First-principles data

* monoclinic Pd1 S1 Se1 in P2_1/c, no. 14: HSE06 with spin-orbit coupling difference between the direct and fundamental band gaps (HSE06+SOC) 0.74 eV, HSE06 band gap reduction due to spin-orbit coupling 0.00 eV
* monoclinic Bi2 Na2 O10 Ti3 in Pc, no. 7: r2SCAN+rVV10 smallest energy separation to the next band among states near the valence band maximum 0.00 eV, m_h* along the lightest direction 3.99 m0, energy separation between the VBM and the opposite-spin valence band edge 0.00 eV, splitting between the top two valence bands at the VBM 0.32 eV
* FeAl3 in P42/mnm, (110) surface, no spin: DFT (r2SCAN) (remark: may be polar) surface energy per unit area 2.03 J/m2
* Cr3Mo2O12 in Pbcn: DFT (r2SCAN) density ρ 3.44 g/cm^3, energy relative to the most stable decomposition products 4 meV per atom, cohesive energy per atom 5.41 eV per atom
* tetragonal Ca4 Ge1 Si1 in P4/mmm, no. 123: DFT (r2SCAN) compression modulus 39 GPa
* rhombohedral F42 Mg7 Po1 Si6 in R-3, no. 148: hybrid DFT (HSE06) calculated band gap 7.52 eV
* Li2HfZrCo2Si2 in P-4m2: DFT (r2SCAN) compression modulus 154 GPa
* monoclinic Al1 Cu3 Hf5 Ir2 Sn4 in C2, no. 5: DFT (r2SCAN) net magnetic moment μ 0.00 Bohr magnetons per atom
* tetragonal Ag1 Sn2 Y1 in P4/mmm, no. 123, (100)-oriented surface: DFT (r2SCAN) surface energy per unit area 0.75 J/m2
* orthorhombic O6 Ti2 Zr1 in Cmc2_1, no. 36: DFT (r2SCAN) heat of formation -3.39 eV per atom
* cubic Ba1 Pt4 Sm1 in F-43m, no. 216: DFT (r2SCAN) (remark: 4f moments left out) net magnetic moment μ 0.00 Bohr magnetons per atom
* tetragonal Ga2 Hg5 Se8 in P-4, no. 81, (102)-oriented surface: DFT (r2SCAN) surface energy per unit area 0.28 J/m2